Computed values

[DFT-LDA] 1T-SiTe2 (P-3m1), Se substituting for Si, 5.56% Se (remark: doubtful: the k-mesh, or the interpolation on it, may be too coarse): density of states within about 0.4 eV of the Fermi level = 0.440 states/eV per atom
[HSE06 hybrid DFT] Ca3 Ga2 Ru2 Sr1 (Cm): density of states within about 0.4 eV of the Fermi level = 0.551 states/eV per atom, energy of mixing from Sr2RuGa and Ca2RuGa in the R3m structure = 1.617 meV/atom
[DFT (PBEsol)] Mn1 Zn4 Zr1 (F4̄3m), neutral missing Mn atom, 24-atom cell: density of states within about 0.4 eV of the Fermi level = 0.482 states/eV per atom, spin polarisation near the Fermi level = -44.35 %, largest spin moment on one atom = 1.885 μB
[MGGAC] MgHf12Al3 (P4/mmm), neutral H interstitial, 32-atom cell: density of states within about 0.4 eV of the Fermi level = 0.746 states/eV per atom
[PBEsol+SOC] Al2 Ni1 O4 (Fd3̄m), substitutional As impurity at the Al site, 25% As: density of states within about 0.4 eV of the Fermi level = 0.426 states/eV per atom, net spin moment of the cell = 3.948 μB, largest spin moment on one atom = 1.480 μB, largest orbital moment on one atom, in size = 0.199 μB
[rev-vdW-DF2] Mg1 Rh2 Si1 (Cmcm), neutral missing Rh atom, 24-atom cell: density of states within about 0.4 eV of the Fermi level = 0.501 states/eV per atom
[DFT (PBEsol)] Cu1 Ni1 Si2 Y1 (I4̄m2), neutral Cu self-interstitial, 25-atom cell: density of states within about 0.4 eV of the Fermi level = 0.378 states/eV per atom
[r2SCAN meta-GGA] F6 Pd1 Sb1 (Fm3̄m): density of states within about 0.4 eV of the Fermi level = 0.482 states/eV per atom
[DFT-LDA] Ru2GaP (P4/mmm), neutral Ru vacancy, 32-atom cell (remark: doubtful: the average over energy may be far from the value at the Fermi level itself, and can even change the other way): density of states within about 0.4 eV of the Fermi level = 0.340 states/eV per atom
[DFT (PBEsol)] Ca5NbN4F2 (Amm2), Bi substituting for Nb, 1 in 4 (remark: doubtful: the cell isn't fully relaxed): density of states within about 0.4 eV of the Fermi level = 0.169 states/eV per atom
[DFT (PBEsol)] Co1 Rh1 Si2 Sr1 (I4̄m2): density of states within about 0.4 eV of the Fermi level = 0.448 states/eV per atom
[DFT (PBEsol)] Nb1 Pt1 Rh2 (P4/mmm), substitutional Ta impurity at the Nb site, 1 in 8: density of states within about 0.4 eV of the Fermi level = 0.567 states/eV per atom
[rVV10] S2 Ta1 (R3̄m), substitutional Mo impurity at the Ta site, 1 in 8: density of states within about 0.4 eV of the Fermi level = 0.510 states/eV per atom
[DFT (PBEsol)] ScPd4CuGa2 (P4/mmm): density of states within about 0.4 eV of the Fermi level = 0.489 states/eV per atom
[r²SCAN+rVV10] Co1 Fe2 O9 Sr3 (P3̄m1), substitutional K impurity at the Sr site (site 2 of 2), 1 in 9 (remark: doubtful: the cells may differ in a second way, such as a distortion that only some of them made, so their differences needn't come from the stated change): density of states within about 0.4 eV of the Fermi level = 0.234 states/eV per atom, spin polarisation near the Fermi level = -29.04 %, net spin moment of the cell = 30.68 μB, largest spin moment on one atom = 3.086 μB
[r2SCAN meta-GGA] Pd2 Si1 (P31m), substitutional Co impurity at the Pd site (4-fold site), 1 in 18: density of states within about 0.4 eV of the Fermi level = 0.284 states/eV per atom
[DFT (PBEsol)] C8 Nb3 Ta4 V1 (P2/m), neutral interstitial O, 32-atom cell: density of states within about 0.4 eV of the Fermi level = 0.347 states/eV per atom
[DFT (PBEsol)] Ag2 Ba1 Ge2 (I4/mmm): density of states within about 0.4 eV of the Fermi level = 0.366 states/eV per atom
[HSE06 hybrid DFT] Ba1 Ca4 Sr4 (I4/mmm): density of states within about 0.4 eV of the Fermi level = 0.982 states/eV per atom
[DFT (PBEsol)] K2 Nb1 O6 Sn1 (Fm3̄m): density of states within about 0.4 eV of the Fermi level = 0.492 states/eV per atom
[DFT (PBEsol)] RhPd3As8 (R-3), Au substituting for Pd, 1 in 6: density of states within about 0.4 eV of the Fermi level = 0.265 states/eV per atom
[AM05] La1 Si1 Zn1 (P6₃/mmc): density of states within about 0.4 eV of the Fermi level = 0.626 states/eV per atom
[GFN1-xTB (tight binding)] Se2 Zr3 (Fmmm) (remark: doubtful: it relaxed to a cell whose proportions differ from the given one's by over 8%): density of states within about 0.4 eV of the Fermi level = 3.508 states/eV per atom
[DFT-LDA] C1 P3 Se3 Y8 (R3̄m): density of states within about 0.4 eV of the Fermi level = 0.490 states/eV per atom